According to DFT-PBE, cubic WO3 (-2% uniaxial strain along [001]) (remark: without LO-TO splitting) has a highest-frequency Γ mode without LO–TO splitting of 618 cm-1.

At the PET-OMat-S (machine-learned potential) level, In7N2P3As2 (Imm2) (remark: without LO-TO splitting) shows a highest-frequency Γ mode without LO–TO splitting of 398 cm-1.

At the DFT-PBE level, TiRu2Al (P4/mmm, No. 123) (+1% uniaxial strain along [001]) (remark: without LO-TO splitting) shows a highest-frequency Γ mode without LO–TO splitting of 346 cm-1.

At the DFT-PBE level, InGa2Al3N6 (P3m1, No. 156) (-2.4% biaxial strain in the (10-10) plane, other dimensions held) (remark: without LO-TO splitting) shows a highest-frequency Γ mode without LO–TO splitting of 845 cm-1.

At the MACE-MPA-0 (machine-learned potential) level, KLiTa2O6 (R3) (remark: without LO-TO splitting) shows a highest-frequency Γ mode without LO–TO splitting of 908 cm-1.

At the TPSS level, Pb2SSe (P4/mmm) (+1% uniaxial strain along [001]) (remark: without LO-TO splitting) shows a highest-frequency Γ mode without LO–TO splitting of 87 cm-1.

According to EAM (force field), D022 TaAl3 (remark: without LO-TO splitting) has a highest-frequency Γ mode without LO–TO splitting of 277 cm-1.

At the DFT-PBEsol level, θ-TaN (+3.6% uniaxial strain along [0001], other dimensions held) (remark: without LO-TO splitting) shows a highest-frequency Γ mode without LO–TO splitting of 489 cm-1.